compound & case & theory & remark & result \\
\hline
AlN (0001) face with adsorbed fluorine (F/top-layer Al atomic ratio = 0.75) & surface Al atom (bonded to 3 N; 2.1 Å below the adsorbate-free surface's top heavy atom) beside reacted GaMe3 (split into C2H6Ga (on Al and F) and CH3 (on Al)), adsorbate coverage of 1.00 per nm² & PBEsol ΔSCF on r²SCAN+rVV10 geometries & its lab check passed, but had no case like this; the slab has an unscreened polarization field; the slab's own field lowers the top's lines by roughly 0.55 eV against the substrate's; its calibration, in a metal, may not carry over; other products may be lower & E$_B$(Al 2p3/2) (adsorbate-free surface E$_{vac}$ = 0, calibrated to one experimental line) 80.51 eV \\
pristine (001) facet of m-HfO$_2$ & Al atom (bonded to 3 Cl, and to 2 O of the surface) of intact adsorbed AlCl3, adsorbate coverage of 0.95 per nm² & HSE06 ΔSCF on r²SCAN+rVV10 geometries & its lab check passed, but had no case like this; the surface is metastable, as it has a lower form; its calibration, in a metal, may not carry over; at best metastable, as a reacted form is lower & E$_B$(Al 2p3/2) (adsorbate-free surface E$_{vac}$ = 0, calibrated to one experimental line) 79.78 eV \\
bare NiAl(110) surface & surface Al atom (bonded to 6 Ni and 4 Al, and to Mg of the adsorbate; 0.1 Å below the adsorbate-free surface's top heavy atom) beside adsorbed MgCp2 (with a ligand detached from its metal), adsorbate coverage of 1.08 per nm² & PBEsol ΔSCF on r²SCAN+rVV10 geometries & its lab check passed, but had no case like this; partly dissociated, with a bond stretched by over 18%; its calibration, in a metal, may not carry over & E$_B$(Al 2p3/2) (E$_F$ = 0, calibrated to one experimental line) 72.38 eV \\
F-terminated amorphous Al$_2$O$_3$ (7.2 F nm⁻²) & surface Al atom (bonded to F and 2 O, and to C of the adsorbate; 1.0 Å below the adsorbate-free surface's top heavy atom) beside intact adsorbed MgCp2, adsorbate coverage of 0.90 per nm² & HSE06 ΔSCF on r²SCAN+rVV10 geometries & its lab check passed, but had no case like this; one small patch, and a learned potential made the glass; the surface is metastable, as it has a lower form; partly dissociated, with a bond stretched by over 18%; its calibration, in a metal, may not carry over; a bond of the surface opens & E$_B$(Al 2p3/2) (adsorbate-free surface E$_{vac}$ = 0, calibrated to one experimental line) 80.99 eV \\
bare Co(0001) & Al atom (in C2H6Al; bonded to 2 C, and to 3 Co of the surface) of the adsorbed product of the step AlHMe2 → AlMe2* + H*, coverage 1.19 per nm² & PBEsol ΔSCF on r²SCAN+rVV10 geometries & its lab check passed, but had no case like this; its calibration, in a metal, may not carry over; the product may have lower forms & E$_B$(Al 2p3/2) (E$_F$ = 0, calibrated to one experimental line) 72.31 eV \\
α-cristobalite SiO2(101) with 4.9 single silanols per nm² & Al atom (in CH3AlClO3; bonded to C and Cl, and to 2 O of the surface) of the adsorbed product of the step O-AlMeCl* + O3 → O-AlCl(CH2-OOOH)* (earlier: AlMe2Cl monomer binds at O-H and loses Me as CH4), coverage 0.61 per nm² & PBEsol ΔSCF on r²SCAN+rVV10 geometries & its lab check passed, but had no case like this; its calibration, in a metal, may not carry over; the product may have lower forms & E$_B$(Al 2p3/2) (adsorbate-free surface E$_{vac}$ = 0, calibrated to one experimental line) 80.04 eV \\
bare Al(111) surface & surface Al atom (bonded to 5 Al, and to C of the adsorbate; 0.4 Å above the adsorbate-free surface's top heavy atom) beside reacted Mo(CO)6 (split into C6MoO5 (on Al) and O (on Al)), adsorbate coverage of 0.91 per nm² & RPBE ΔSCF on r²SCAN+rVV10 geometries & its lab check passed, but had no case like this; other products may be lower & E$_B$(Al 2p3/2) (E$_F$ = 0, calibrated to one experimental line) 72.61 eV; Al 2p3/2 core-level shift with respect to the substrate line -0.04 eV \\
Ru(0001), with a full layer of H in fcc hollows & Al atom (bonded to H and 2 C, and to 2 Ru of the surface) of intact adsorbed AlHMe2, coverage 0.99 per nm² & r²SCAN ΔSCF on r²SCAN+rVV10 geometries & its lab check passed, but had no case like this; its calibration, in a metal, may not carry over; a bond of the surface opens & E$_B$(Al 2p3/2) (E$_F$ = 0, calibrated to one experimental line) 72.47 eV \\
a-Si$_3$N$_4$ terminated by F (4.3 nm⁻²) and NH (4.3 nm⁻²) & Al atom (bonded to 3 C, and to N of the surface) of intact adsorbed AlMe3, adsorbate coverage of 0.86 per nm² & r²SCAN ΔSCF on r²SCAN+rVV10 geometries & its lab check passed, but had no case like this; one small patch, and a learned potential made the glass; the surface is metastable, as it has a lower form; its calibration, in a metal, may not carry over & E$_B$(Al 2p3/2) (adsorbate-free surface E$_{vac}$ = 0, calibrated to one experimental line) 76.75 eV \\
Si$_{0.5}$Ge$_{0.5}$(100)-p(2×2) (clean, asymmetric-dimer model) & Al atom (bonded to 3 Cl, and to Ge of the surface) of intact adsorbed AlCl3, adsorbate coverage of 0.82 per nm² & HSE06 ΔSCF on r²SCAN+rVV10 geometries & its lab check passed, but had no case like this; one random arrangement of the alloy; its calibration, in a metal, may not carry over & E$_B$(Al 2p3/2) (adsorbate-free surface E$_{vac}$ = 0, calibrated to one experimental line) 79.36 eV \\